- Nb5 P4(110) surface (I4/m): DFT-r2SCAN electron work function 4.09 eV
- Ir1 N1 W2(0001) surface (P-6m2): DFT-r2SCAN electron work function 5.70 eV
- O6 Ru2 Ta1(110) surface (P42/mnm): DFT-r2SCAN electron work function 5.36 eV
- B4 Nb3(112) surface (Immm): DFT-r2SCAN electron work function 4.30 eV; vs expt.: B4 Nb3 (Immm): work function = 3.88 eV (extrapolated to 0 K from linear high-temperature dependence)
- Ca3 Cr1 N3(10-10) surface (P63/m), non-spin-polarized: DFT-r2SCAN electron work function 2.45 eV
- Ca2 O9 Sc5(10-2) surface (C2/m): DFT-r2SCAN electron work function 3.37 eV
- B1 Ir1 Ta1(101) surface (Pnma): DFT-r2SCAN electron work function 4.94 eV
- Co1 Fe1 Hf1(110) surface (Imma): DFT-r2SCAN electron work function 3.85 eV
- ScNi3Cu2 (Cmmm), (100) surface, no spin: DFT-r2SCAN electron work function 4.39 eV
- Al1 Cu2 Li2(0001) surface (R-3m): DFT-r2SCAN electron work function 2.61 eV
- Nb3 Te2(001) surface (I4/mmm): r²SCAN+rVV10 electron work function 3.90 eV
- La1 P2 Rh2(101) surface (P4/nmm): DFT-r2SCAN electron work function 4.31 eV
- Bi3 Lu3 Zr2(11-20) surface (P63/mcm): r²SCAN+rVV10 electron work function 3.96 eV
- Ti2O3 (Immm), (001) surface: DFT-r2SCAN electron work function 3.00 eV; vs expt.: Ti2O3 (R-3c): work function = 3.9 eV (single crystal, (10-12) face, UHV cleaved)
- Al2 Ni1 Rh1(211) surface (Fm-3m), non-spin-polarized: r²SCAN+rVV10 electron work function 4.51 eV
- orthorhombic triiron boride(011) surface: DFT-r2SCAN electron work function 4.15 eV
- Pt2 Ta1(0001) surface (P-3m1): DFT-r2SCAN electron work function 4.37 eV
- Hf2 Sn1(101) surface (Pnma): DFT-r2SCAN electron work function 4.16 eV
- Ta2V2C3 (C2/m), (201) surface: DFT-r2SCAN electron work function 3.77 eV
- H1 Hf4 N4 Ta1(100) surface (I4/m): DFT-PBEsol electron work function 2.83 eV
- Co2 Rh1 W1(001) surface (Cmcm): DFT-r2SCAN electron work function 4.98 eV
- Ni1 Y1 Zn11(010) surface (C2/m), non-spin-polarized: DFT-r2SCAN electron work function 4.46 eV
- Co3 Ga1 Zr2(11-22) surface (P63/mmc), non-spin-polarized: DFT-PBEsol electron work function 4.13 eV
- Fe1 Mo1 Ta4(110) surface (P4/mmm): DFT-r2SCAN electron work function 4.61 eV
- C5 Mo3 Zr2(312) surface (Cmcm): DFT-r2SCAN electron work function 3.60 eV
- Co2 Si1 Ta3(100) surface (Fd-3m): DFT-r2SCAN electron work function 4.78 eV
- ZrCoSi (Pnma), (112) surface: DFT-r2SCAN electron work function 4.05 eV
- B3 Ti1 V1(170) surface (Cmcm): DFT-PBEsol electron work function 4.67 eV
- Cu4In3Ga5 (P4/mbm), (301) surface: DFT-PBEsol electron work function 4.13 eV
- Ca3 In3 S16 Sc8(20-3) surface (C2/m): r²SCAN+rVV10 electron work function 3.43 eV
- B4 Nb3 Pt1 Ru1(112) surface (Pmmn): DFT-PBEsol electron work function 4.64 eV
- Hf1 N3 Ti2(203) surface (Pnma): DFT-r2SCAN electron work function 2.47 eV